Formula & Space group & System & experiment & Theory & Remark & Result \\
\hline
Y4Mo4O11 & Pbam & (010) surface & - & r²SCAN+rVV10 & - & work function 2.33 eV \\
Sc$_3$ZrGe$_3$ & No. 161 & - & - & r2SCAN meta-GGA & the magnetic order is undecided & largest atomic moment 0.10 μB; magnetisation 0.04 T; size of the spin polarisation at Fermi level 16 %; lead of parallel spins over the best other order 0.0 meV per magnetic atom \\
SmAlO3 & Pnma & - & density = 7.18 g/cm³ (perovskite) & r2SCAN meta-GGA & - & density 7.17 g/cm³; energy above competing phases -39 meV/atom \\
geversite (platinum diantimonide) & - & - & - & r2SCAN meta-GGA & - & energy of the cheapest swap of two unlike atoms 3.79 eV \\
Ba5Pd6 & Cmmm & - & - & r2SCAN meta-GGA & - & net moment 0.00 μB per atom \\
ruthenium tetracarbonyl & No. 72 & N substituting for O (N$_{O}$) & - & r²SCAN+rVV10, against HSE06's band edges & - & defect's acceptor level, above the valence-band top 1.06 eV; defect's deepest level, from the nearer band edge 1.06 eV \\
FeSi-type OsSi & P213 & - & - & r2SCAN meta-GGA & - & elongation of the equilibrium shape 1; flatness of the equilibrium shape 1; mean surface energy of the equilibrium shape 2.426 J/m²; formation energy of a 5 nm particle -0.120 eV per atom \\
Fe$_7$Ti$_3$O$_{15}$ & No. 2 & - & - & r²SCAN+U & the magnetic order is undecided & net moment 0.16 μB per atom \\
In$_{12}$Sb$_3$PO$_{28}$ & No. 12 & - & - & HSE06 hybrid DFT & - & calculated band gap with spin-orbit coupling 2.22 eV; density 7.14 g/cm³; energy above competing phases 94 meV/atom \\
Rh$_3$Pt & No. 139 & (110) slab & - & r2SCAN meta-GGA & - & work function 4.85 eV \\
hexagonal DyInPt2 & P6_3/mmc, #194 & - & - & r²SCAN+rVV10 & 4f moments left out & net moment 0.00 μB per atom \\
Ba$_2$Mn$_2$As$_2$O & No. 12 & - & - & r2SCAN meta-GGA & - & shear modulus 33 GPa; Young's modulus 83 GPa \\